First-principles data

With PBEsol on HSE06 geometries, we obtain for hydrogen at an interstitial site (H_i) in Si (charge 0, spin 1/2, about D3d symmetry, nucleus: Si with 4 Si at 2.35 to 2.36 Å, 4.46 Å from the atom with the most spin, mean of 6 alike) (remark: this charge is never the stable one; probably depends on the cell's size; the isotropic part lacks core polarization) a ²⁹Si isotropic hyperfine coupling constant of -11.4 MHz and a ²⁹Si anisotropic hyperfine parameter b (with A∥ = a + 2b) of -0.23 MHz.